Simulation summary

LAK on r²SCAN geometries gives an In atom (with a share of the trapped electrons; neighbours O at 2.18, 2.25, 2.25 and 2.26 Å; nearest metal In at 3.08 Å; 1.91 Å from the defect) at an O vacancy with one H 3.8 Å away (charge -1; as H on metal; the missing O was bonded to 3 In; the metals nearest to the vacant site are In at 1.8 Å, In at 1.9 Å, In at 2.2 Å, In at 3.5 Å and In at 3.5 Å) in amorphous In2O3 (remark: such values missed their lab check, which had only other elements; a learned potential made the glass; it may ionize in a larger cell; metals trap two of the electrons, and in HSE06 such forms are almost never as stable as charge +1; the sign means little, as η is near 1) a quadrupole coupling constant C_Q of ¹¹⁵In of 216 MHz and a quadrupolar asymmetry parameter η<sub>Q</sub> of 0.98. detailed balance with unit sticking on optB88-vdW//rev-vdW-DF2 gives adsorbed CF<sub>2</sub>O on Rh(100) (remark: the same calculation in rev-vdW-DF2 missed its lab check on binding energies; some starts fell apart, so it may be short-lived) a log10 of the rate constant for desorption in s⁻¹ at 200 °C of 9.1, a log10 of the rate constant for desorption in s⁻¹ at 300 °C of 10.4 and a log10 of the rate constant for desorption in s⁻¹ at 400 °C of 11.4. ωB97X-D3(BJ) predicts that gaseous ScCl3(py)⁺ (doublet, cation of: trichloro(pyridine)scandium) has a shortest distance from the central scandium atom to a ligand chlorine atom of 2.234 Å, a maximum centre-to-ligand Sc–Cl distance of 2.385 Å, a Sc–N distance of 2.159 Å, a smallest angle subtended at scandium by two bonded chlorine atoms of 67 degrees, a largest Cl–Sc–Cl bond angle of 127 degrees and a Cl-Sc-N bond angle (min.) of 110 degrees. DFT (r2SCAN) predicts that an In atom (bonded to 5 O; 3.80 Å from the defect) at interstitial H (charge -1; as H on metal; nearest metals Zn at 1.8 Å, In at 2.0 Å, In at 3.3 Å, In at 3.3 Å and In at 3.4 Å) in In-Zn-O in the amorphous phase (In:Zn at. ratio 5:1) (remark: such values missed their lab check, which had only other elements; a learned potential made the glass; usually not the lowest form at this charge) has a quadrupole coupling constant C_Q of ¹¹⁵In of -167 MHz and a quadrupolar asymmetry parameter η<sub>Q</sub> of 0.88. a mean-field microkinetic model on rev-vdW-DF2 (worse than guessing on published processes) predicts that thermal ALD of Ni2Si on Ni-terminated δ-Ni2Si(100) (axes b < a < c) from Ni(EtCp)2, then SiH2I2 (doses: 10 Pa for 2 s then 100 Pa for 10 s, with 5 s purges) (remark: this model missed its lab check; growth from the precursor alone may be false; the model has no sink for the precursor's carbon, so any that stays limits growth; some by-products' volatility is assumed; saturation is unsure, as dense layers rebuild the surface; by-products leave only because the model's crowding weakens their binding; unlimited, CVD-like growth from an endless supply of gas, off the film's composition, with solid C favoured) has a net Ni gain per ALD cycle at a substrate temperature of 200 °C of 0.21 atoms/nm² and a net Si gain per ALD cycle at a substrate temperature of 200 °C of 0.41 atoms/nm². DFT (r2SCAN) predicts that an O atom (bonded to 2 In and 1 Zn at 1.88 to 2.09 Å) in amorphous In-Ga-Zn oxide (In:Ga:Zn = 2:3:1) (defect-free, quenched sample 4) (remark: such values missed their lab check; a learned potential made the glass) has a C_Q(¹⁷O) of 6.01 MHz and a quadrupolar asymmetry parameter η<sub>Q</sub> of 0.55. r²SCAN ΔSCF on HSE06 geometries gives a Zr atom (bonded to 5 O at 1.94 to 2.16 Å; 2.0 Å from the defect's centre; 1.3 Å into the amorphous Hf0.5Zr0.5O2 from the interface) at an O vacancy (charge +2; 0.3 Å into the amorphous Hf0.5Zr0.5O2 from the interface) in a stack of bilayer of a-Hf<sub>0.5</sub>Zr<sub>0.5</sub>O<sub>2</sub> on top of a-SiO<sub>2</sub> (remark: atoms' shifts narrowly missed their lab check; one small model of the interface; includes a wider rearrangement of the stack; atoms move off their sites) a Zr 3d core-level shift (CLS) referenced to the same atom in the defect-free cell of 1.02 eV. LAK ΔSCF on r²SCAN geometries gives a Ga atom (neighbours O at 1.87, 1.92, 2.13 and 2.18 Å; H at 1.55 Å; nearest metal Ga at 2.87 Å; 1.55 Å from the defect) at an O vacancy holding one H (charge +1; as H on metal; the missing O was bonded to 2 In and 1 Ga; nearest metals Ga at 1.9 Å, In at 2.7 Å, Ga at 3.0 Å, Ga at 3.2 Å and In at 3.2 Å) in In-Ga-O in the amorphous phase (In:Ga at. ratio 1:2) (remark: not checked against measurements; a learned potential made the glass; without the cell's charged background, about 0.2 eV higher per unit of positive charge) a ΔBE(Ga 2p) relative to the Ga mean in the defect-free film of 0.16 eV. binary-encounter-Bethe (BEB) theory on G0W0 levels//ωB97X-D3(BJ) predicts that gaseous GeH3(iBu) (name: isobutylgermane) (remark: not checked against measurements) has a total cross section for ionization by electron impact at 12 eV of 0.242 Å², a total cross section for ionization by electron impact at 15 eV of 2.16 Å², a total cross section for ionization by electron impact at 20 eV of 6.14 Å², a total cross section for ionization by electron impact at 30 eV of 11.8 Å², a total cross section for ionization by electron impact at 50 eV of 15.9 Å² and a total cross section for ionization by electron impact at 70 eV of 16.5 Å². DFT (r2SCAN) gives Ag on Ge's site in alpha-quartz GeO2 [P3121] a Bader charge of the Ag atom in charge state +3 of 1.26 e, a Bader charge of the Ag atom in charge state +2 of 1.01 e, a Bader charge of the Ag atom in charge state 0 of 1.36 e, a Bader charge of the Ag atom in charge state -1 of 1.22 e, a Bader charge of the Ag atom in charge state -2 of 1.01 e and a Bader charge of the Ag atom in charge state -3 of 0.67 e. r²SCAN+rVV10 gives O-doped wurtzite AlN with O on 6.25% of anion sites and charge-compensating vacancies on 2.08% of cation sites ((0001) film at 0% biaxial strain, Al47N45O3 cell, uniform polarization reversal through the layered hexagonal structure) (remark: this method missed its lab check; real films switch at far lower fields) a theoretical intrinsic coercivity from the steepest slope of the polarization-reversal path, forward of 38.8 MV/cm and an E<sub>c</sub>,int from the path's maximum slope, backward direction of 38.8 MV/cm. r²SCAN on HSE06 geometries predicts that the Au<sub>C</sub> defect in diamond (C) (charge -1, spin 1, about C3v symmetry, nucleus: C with 4 C at 1.51 to 1.55 Å, 3.99 Å from the atom with the most spin, mean of 3 alike) has a ∫(ρ↑ − ρ↓) dV over the atom's Voronoi cell of 0.020 electrons. RPBE on rescaled r²SCAN geometries gives a free-standing wire, 0.61 nm across and running along [0001], of hexagonal VSi<sub>2</sub> [P6<sub>2</sub>22] (longitudinal transport at 300 K, one 15-atom V<sub>5</sub>Si<sub>10</sub> unit per period) (remark: not checked against measurements; partly reconstructed from the ideal cut; functionals differ widely on its moments; its moments gain little, and may vanish with more k-points) a ballistic conductance of 2.21 G₀, a ballistic conductance per unit cross-sectional area of 0.564 ×10¹⁵ S/m², a ballistic conductance per unit area normalised by its bulk value of 1.36, a σ/σ<sub>bulk</sub> (same constant τ) of 0.977 and a G↑/(G↑ + G↓) in the ballistic limit (↑ = majority spin) of 42 %. RPBE//rev-vdW-DF2 predicts that RhCl3 on Al/Rh-terminated RhAl(110) with 11.9 preadsorbed H atoms/nm² (supercell area of 1.01 nm²) (remark: the same calculation in rev-vdW-DF2 missed its lab check on clean surfaces; it may split as it lands; an adsorbed state may be short-lived) has a change in adsorption energy relative to the clean surface (positive = weaker binding) of 0.03 eV. DFT (PBEsol) predicts that antipolar orthorhombic (Pbca) HfO2 with Gd on 6.25% of the cation sites and compensating vacancies on 1.56% of the O sites (clamped to the polar phase's (111) plane at -3% biaxial strain, in its own lowest orientation, one quasi-random Hf30Gd2O63 cell) (remark: not checked against measurements) has an energy difference from the polar Pca2_1 film, E − E<sub>film</sub>(Pca2_1) of -11.6 meV per formula unit. r²SCAN on HSE06 geometries predicts that the Mo<sub>i</sub> defect in hexagonal GaN (charge +2, spin 1, about Cs symmetry, nucleus: Ga with 3 N at 1.81 to 2.07 Å, 1 Mo at 2.31 Å and 1 Ga at 2.73 Å, 2.31 Å from the atom with the most spin) has a ⁶⁹Ga nuclear quadrupole coupling eQV_zz/h of -83.4 MHz and a ∫(ρ↑ − ρ↓) dV over the atom's Voronoi cell of -0.011 electrons. r²SCAN molecular dynamics gives one impact of a neutral 15 eV Ar atom on bare Si0.5Ge0.5(100), with buckled dimers (p(2×2)) (incident along the normal, on a line that passes 0.80 Å from Ge at the top and 1.81 Å from Ge 1.5 Å below the top, slab at 0 K, depths below the host's highest atom, negative above it) (remark: one trajectory, not a mean) an E<sub>kin</sub>,proj(t = 51.5 fs) of 4.65 eV, an E<sub>kin</sub>,proj(t = 64.9 fs) of 5.05 eV, an E<sub>kin</sub>,proj(t = 91.4 fs) of 4.54 eV, an E<sub>kin</sub>,proj(t = 123.9 fs) of 2.85 eV, an E<sub>kin</sub>,proj(t = 174.9 fs) of 3.42 eV and an E<sub>kin</sub>,proj(t = 204.9 fs) of 3.54 eV. DFT (LDA) gives La-doped m-HfO<sub>2</sub> (P21/c), 6.25 cat% La, with 1.56% compensating O vacancies (polar-phase (001) in-plane lattice, ε<sub>∥</sub> = 0%, this phase in its lowest-energy epitaxial orientation, single quasirandom Hf<sub>30</sub>La<sub>2</sub>O<sub>63</sub> supercell) (remark: not checked against measurements) an average clamped static dielectric constant of 18.1, a static permittivity normal to the film at fixed strain, with its long axis along the film's normal and its twofold axis in the film's plane of 15.3, a ⟨ε<sub>∞</sub>⟩ of 5.00, a minimum principal static dielectric constant (clamped, constant strain) of 15.1, an intermediate principal static dielectric constant at constant strain of 19.2 and a greatest principal value of the static relative permittivity tensor at zero strain change of 20.0. RPBE ΔSCF on r²SCAN+rVV10 geometries gives a W atom (in Cl4W; bonded to 4 Cl, and to 2 Si and 2 Ti of the surface) of reacted WCl5 (split into Cl4W (on Si and Ti) and Cl (on Ti)) on bare C54-TiSi2(001) (coverage 0.64 per nm²) (remark: its lab check passed, but had no case like this; the thin slab distorts; the surface is metastable, as it has a lower form; its calibration, in a metal, may not carry over; other products may be lower; about the mean of a spin-split line; less sure for a transition metal in a compound) a BE(W 4f7/2) relative to the Fermi edge with single-line experimental calibration of 31.64 eV. PBEsol ΔSCF on r²SCAN+rVV10 geometries gives an N atom (bonded to 4 Al of the surface) of reacted NF3 (split into N (on Al) and 3 × F (on Al)) on adsorbate-free Al(111) (adsorbate coverage of 0.91 per nm²) (remark: not checked against measurements; other products may be lower) a work-function-corrected N 1s binding energy shift vs. N with 3 bonded F neighbours in NF<sub>3</sub> vapour (Φ of the adsorbate-free surface added) of -13.31 eV. DFT (PBEsol) gives the band of the skeletal bend at OH bonded to Ga and In (mixed with the skeletal bend at C bonded to three C and N; In-O stretch of OH bonded to Ga and In; one mode per cell) at the reacting site before the step O-SiH2(NHtBu)* + H2O → O-SiH2(OH)* + tBuNH2 (earlier: SiH2(NHtBu)2 binds at O-H and loses NHtBu as tBuNH2) on a-InGaZnO<sub>4</sub> with 6.9 surface OH sites per nm² (A<sub>cell</sub> = 1.2 nm²) (remark: such values missed their lab check in r2SCAN+rVV10; one small patch, and a learned potential made the glass; less sure, as it couples to atoms that were held) a wave number (harmonic) of 348 cm⁻¹. LAK on r²SCAN geometries predicts that an In atom (bonded to 6 O; 3.20 Å from the defect) at an O vacancy holding two H (charge +2; as one H on metal and a hydroxyl; the missing O was bonded to 2 In and 2 Ga; nearest metals Ga at 1.7 Å, In at 2.3 Å, In at 2.4 Å, Ga at 2.6 Å and In at 3.5 Å) in amorphous In-Ga-Zn oxide (In:Ga:Zn = 3:2:1) (remark: such values missed their lab check, which had only other elements; a learned potential made the glass) has a quadrupole coupling constant C_Q of ¹¹⁵In of 218 MHz. PBEsol ΔSCF on r²SCAN+rVV10 geometries predicts that a C atom (in a molecule with no bond to the surface; bonded to 3 H and C) of intact adsorbed Si(nPr)(OMe)3 on (0001) surface of β-Si<sub>3</sub>N<sub>4</sub> with NH<sub>2</sub> and NH coverages of 6.0 and 6.0 nm⁻² (adsorbate coverage of 0.67 per nm²) (remark: its lab check passed, but had no case like this) has a BE(C 1s) relative to E<sub>vac</sub> of the surface prior to adsorption (single-line experimental calibration) of 289.35 eV. DFT (r2SCAN) predicts that an In atom (bonded to 6 O; 3.45 Å from the defect) at an O vacancy (charge +2; the missing O was bonded to 3 In and 1 Zn; nearest metals In at 2.2 Å, In at 2.4 Å, Zn at 2.7 Å, In at 2.7 Å and Zn at 2.9 Å) in amorphous multicomponent oxide with In, Ga and Zn cations in a mole ratio of 3:1:1 (remark: such values missed their lab check, which had only other elements; a learned potential made the glass) has a quadrupole coupling constant C_Q of ¹¹⁵In of -121 MHz and a quadrupolar asymmetry parameter η<sub>Q</sub> of 0.45.